Calculations on Pb incorporated on the In sublattice (PbIn) in tetragonal Ag$_{6}$InSn in P4/mmm (1-in-4 replacement) with SevenNet-0 (machine-learned potential) yield a substitution energy of 0.44 eV.
Calculations on Cu incorporated on the Co sublattice (CuCo) in fluorite-type CoSi$_{2}$ (1-in-8 replacement) with MACE-MPA-0 (machine-learned potential) yield a substitution energy of 2.06 eV.
Calculations on S substituting for Bi in La4BiSb3 in Pm-3m (1 in 4) with DFT (PBE) yield a substitution energy of -2.06 eV.
With SevenNet-0+D3(BJ) (machine-learned potential), we obtain for La incorporated on the Mg sublattice (LaMg) in tetragonal ordered Mg$_{0.5}$Zn$_{0.5}$O in P$\bar{4}$m2 (doped at 1 in 8, biaxially strained by +2% in the (001) plane) a substitution energy of -0.10 eV.
Calculations on Al incorporated on the Ge sublattice (AlGe) in tetragonal Li$_{2}$SrGeS$_{4}$ in I$\bar{4}$2m (doped at 1 in 4, biaxially strained by +0.8% in the (001) plane) with PET-MAD-S 1.6 (machine-learned potential) yield a substitution energy of -1.04 eV.
With DFT (PBE), we obtain for N substituting for O in Cu2O in Pn-3m (1 in 8) (remark: doubtful: it includes the strain energy of another functional's geometry) a substitution energy of 2.48 eV.
With optB86b-vdW, we obtain for Sc incorporated on the Hf sublattice (ScHf) in hexagonal HfB$_{2}$ (1-in-8 replacement) (remark: doubtful: it includes the strain energy of another functional's geometry) a substitution energy of 0.15 eV.
Calculations on B incorporated on the Si sublattice (BSi) (site 1 of 2) in trigonal ordered Ge$_{0.75}$Si$_{0.25}$ in P3m1 (1-in-8 replacement) with DFT (PBE) yield a substitution energy of 0.97 eV.